{"formula": "NbB5O10", "sg": "P21/c", "xc": "r²SCAN", "D_calc [g/cm³]": 2.44}
{"formula": "SnWF5", "sg": "C2/c", "case": "Mössbauer signal from 119Sn nuclei", "xc": "r²SCAN", "Sn Mössbauer isomer shift with respect to CaSnO3 or SnO2 [mm/s]": 3.98, "Sn Mössbauer ΔEQ [mm/s]": 1.33, "zz component of the Sn electric-field-gradient tensor in its principal axis system [×10²¹ V/m²]": -15.0, "EFG asymmetry parameter η at the Sn site": 0.65}